DFT results

The (100) face of bunsenite (nickel oxide) (sites: 2) was studied in the study of adsorption in the RPA (on RPBE's orbitals and structures), where its RPA energy of atop OH relative to its most stable non-atop site equals -0.04 eV.